Task: estimate the transition-state theory on optB88-vdW//r2SCAN+rVV10 result for the reaction MoCl5 → MoCl4* + Cl* on surface-hydroxylated (-111)-oriented monoclinic HfO₂ carrying 2.3 terminally bound and 2.3 bridged OH per nm² (cell footprint 1.31 nm², gas pressure set to 10 Pa) (remark: r2SCAN+rVV10 missed its lab check on sticking probabilities; a higher saddle may lie on the way; an unconfirmed saddle; from a constrained structure, not a true saddle; includes a rearrangement of the surface; other bonds change too; the product can fall back, so it assumes a further step that takes 1 s; the saddle covers only part of the step; the saddle may be that of another motion).
Answer: log10 of the net rate per site in s⁻¹ at 150 °C, ignoring competing reactions 3.8, log10 of the net rate per site in s⁻¹ at 250 °C, ignoring competing reactions 3.1, log10 of the net rate per site in s⁻¹ at 350 °C, ignoring competing reactions 2.5 and log10 of the net rate per site in s⁻¹ at 450 °C, ignoring competing reactions 2.1

Q: What does transition-state theory on rev-vdW-DF2//r2SCAN+rVV10 give for the reaction MoOCl4 → MoCl4* + O* on clean Ru(10-10) surface (cell footprint 0.92 nm², gas pressure set to 10 Pa) (remark: this method missed its lab check on sticking probabilities; a bond of the adsorbed molecule is much longer than in the gas; a higher saddle may lie on the way; its electronic state is in doubt; r2SCAN+rVV10's magnetism here may be an artefact; the product can fall back, so it assumes a further step that takes 1 s; with estimated vibrations)?
A: The log10 of the net rate per site in s⁻¹ at 150 °C, ignoring competing reactions is 4.1, the log10 of the net rate per site in s⁻¹ at 250 °C, ignoring competing reactions is 3.7, the log10 of the net rate per site in s⁻¹ at 350 °C, ignoring competing reactions is 3.2 and the log10 of the net rate per site in s⁻¹ at 450 °C, ignoring competing reactions is 2.7.

Task: estimate the transition-state theory on r2SCAN+rVV10 result for the reaction Co(CO)3(NO) → Co(CO)2(NO)* + CO* at a full inhibitor layer of aniline (bound by aniline → C6H6N* + ½ H2; 5.4 per nm²), less one molecule per cell, on bare Cu(111) (1.48 nm² cell, gas at 10 Pa) (remark: not checked against measurements; the product can fall back, so it assumes a further step that takes 1 s; the top may be a constrained point on the way into the layer; with estimated vibrations).
Answer: log10 of the net rate per site in s⁻¹ at 150 °C, ignoring competing reactions -21.7, log10 of the net rate per site in s⁻¹ at 250 °C, ignoring competing reactions -20.0 and log10 of the net rate per site in s⁻¹ at 350 °C, ignoring competing reactions -18.9

Q: What does transition-state theory on optB88-vdW//r2SCAN+rVV10 give for the reaction O-H* + Ru(EtCp)2 → O-Ru(EtCp)* + EtCpH (Ru(EtCp)2 = bis(ethylcyclopentadienyl)ruthenium) at a full inhibitor layer of 2,2,6,6-tetramethyl-3,5-heptanedione (enol) (bound by Hthd + OH* → C11H19O2* + H2O; 1.4 per nm²), less one molecule per cell, on amorphous SiO₂ film surface with an areal OH density of 4.1/nm² (cell footprint 1.45 nm², gas pressure set to 10 Pa) (remark: not checked against measurements; one patch of a glass that a learned potential made; the product can fall back, so it assumes a further step that takes 1 s; the slab has a lower form; with estimated vibrations)?
A: The log10 of the net rate per site in s⁻¹ at 350 °C, ignoring competing reactions is -6.8.

Q: What does transition-state theory on r2SCAN+rVV10 give for the reaction Hf(NMe2)4 → C8H23HfN4* + H* (by C-H scission; Hf(NMe2)4 = tetrakis(dimethylamido)hafnium) at a full inhibitor layer of 1-hexene (bound by BuCHCH2 → C6H11* + ½ H2; 3.4 per nm²), less one molecule per cell, on clean W(110) surface (cell footprint 1.48 nm², gas pressure set to 10 Pa) (remark: not checked against measurements; assumes that the H is carried off; with estimated vibrations)?
A: The log10 of the net rate per site in s⁻¹ at 150 °C, ignoring competing reactions is -5.1, the log10 of the net rate per site in s⁻¹ at 250 °C, ignoring competing reactions is -5.5 and the log10 of the net rate per site in s⁻¹ at 350 °C, ignoring competing reactions is -5.6.

Q: What does transition-state theory on rev-vdW-DF2//r2SCAN+rVV10 give for the reaction MoCl5 → MoCl4* + Cl* at a full inhibitor layer of phenylphosphonic acid (bound by PhPO3H2 → PC6H6O3* + ½ H2; 4.5 per nm²), less one molecule per cell, on pristine (100) surface of TiN (cell footprint 1.78 nm², gas pressure set to 10 Pa) (remark: not checked against measurements; a product has no bond to the surface, and might desorb; each molecule is taken to wait as the bound ion; from a constrained structure, not a true saddle; the adsorbed precursor is ionized, so this holds only at about one per cell; the product can fall back, so it assumes a further step that takes 1 s; the top may be a constrained point on the way into the layer; with estimated vibrations)?
A: The log10 of the net rate per site in s⁻¹ at 250 °C, ignoring competing reactions is -0.2, the log10 of the net rate per site in s⁻¹ at 400 °C, ignoring competing reactions is -2.1 and the log10 of the net rate per site in s⁻¹ at 550 °C, ignoring competing reactions is -4.4.